Computed values

1. ScBi2Se3SCl (space group Cm): PBEsol calculated band gap Eg 1.1 eV
2. LaFe2Si (11-20) surface (space group R3m), film thickness 7.8 Å: HSE06 calculated band gap Eg 0.0 eV
3. SrCuGaSi2 (space group I-4m2), Cu(Si)^{0} defect, 25-atom supercell, elemental reference states: r2SCAN formation energy -0.1 eV
4. PdNiF6 (space group R-3): BEEF-vdW total magnetic moment per atom 0.2 Bohr magnetons per atom [measured: saturation moment per atom 0.177 μB (LiSbF6 type, 4.2 K, magnetization vs 1/H)]
5. BaCu2O2 (space group I41/amd), As(O) defect, 1 out of 12: r2SCAN calculated largest energy gap near the Fermi level 0.772 eV, calculated energy of the lowest unoccupied state relative to the highest occupied state 0.315 eV
6. TiVO3 (space group R3c): OFR2 (remark: not the ground state; doubtful: it includes the strain energy of another functional's geometry) formation energy referenced to the R-3c phases of V2O3 and Ti2O3 -26.18 meV per atom
7. ZrS (1 0 0) surface (space group P4/nmm), film thickness 5.4 Å: HSE06 calculated band gap Eg 0.0 eV [measured: bulk ZrS (NaCl type, Fm-3m): band gap 0 eV (a metal, no gap)]
8. Sc8P4SeS3 (space group Fmm2): r2SCAN+rVV10 density of states N(E) averaged over approximately EF ± 0.4 eV 0.361 states/eV per atom